Computed values

Within DFT (PBEsol), Ba10LaMg [I4/mmm] (remark: without LO-TO splitting) is found to have a highest Γ-point phonon frequency of 127 1/cm.
Within HISS, LaNRh2Si2 [I4/mmm, no. 139] ((100) biaxial strain, ε∥ = +4.5%, ε⊥ = 0) (remark: without LO-TO splitting) is found to have a highest Γ-point phonon frequency of 797 1/cm.
Within PET-OMat-S (machine-learned potential), Ga6HfY [P4/mmm, no. 123] (remark: without LO-TO splitting) is found to have a highest Γ-point phonon frequency of 204 1/cm.
Within PET-MAD-S 1.6 (machine-learned potential), GeMgV [P4/nmm, no. 129] (under 4 GPa pressure) (remark: without LO-TO splitting) is found to have a highest Γ-point phonon frequency of 320 1/cm.
Within HSE06 hybrid DFT, AuCu2Li [P4/mmm, no. 123] (remark: without LO-TO splitting) is found to have a highest Γ-point phonon frequency of 382 1/cm.
Ag2MgSe4Si [I-42m, no. 121] (uniaxially strained by -1.5% along [001]) was studied in HSE06 hybrid DFT (remark: without LO-TO splitting), where its highest Γ-point phonon frequency equals 419 1/cm.
ScMo5 [C2/m] (+1.5% biaxial strain in the (001) plane, other dimensions held) was studied in r2SCAN meta-GGA (remark: without LO-TO splitting), where its highest Γ-point phonon frequency equals 280 1/cm.
Within HSEsol, CsCl-type cobalt aluminide (strained +1.5% in shear between [001] and [110]) (remark: without LO-TO splitting) is found to have a highest Γ-point phonon frequency of 362 1/cm.
Within rVV10, Mo3S5Te3Ti [P3m1, no. 156] (remark: without LO-TO splitting) is found to have a highest Γ-point phonon frequency of 410 1/cm.
B2CoFe [Imm2, no. 44] was studied in HSE06 hybrid DFT (remark: doubtful: a missing or small moment may come from starting with too little spin, or none; without LO-TO splitting), where its highest Γ-point phonon frequency equals 861 1/cm.
Within EAM (force field), ZrPt6Al [P4/mmm] (remark: without LO-TO splitting) is found to have a highest Γ-point phonon frequency of 258 1/cm.
Within r2SCAN meta-GGA, AgNi4Zr [F-43m, no. 216] (remark: without LO-TO splitting) is found to have a highest Γ-point phonon frequency of 362 1/cm.
Within r2SCAN meta-GGA, InK2S4Sc [P-3m1, no. 164] (remark: without LO-TO splitting) is found to have a highest Γ-point phonon frequency of 354 1/cm.
AsCa2Rh3 [R-3m, no. 166] ((0001) in-plane biaxial strain of -0.5%) was studied in r2SCAN meta-GGA (remark: without LO-TO splitting), where its highest Γ-point phonon frequency equals 271 1/cm.
I6MgPb2 [C2/m, no. 12] was studied in r2SCAN+rVV10 (remark: without LO-TO splitting), where its highest Γ-point phonon frequency equals 203 1/cm.
Mn4ScTi [F-43m, no. 216] ((111) biaxial strain, ε∥ = -3%, ε⊥ = 0) was studied in PET-OMat-S (machine-learned potential) (remark: without LO-TO splitting), where its highest Γ-point phonon frequency equals 401 1/cm.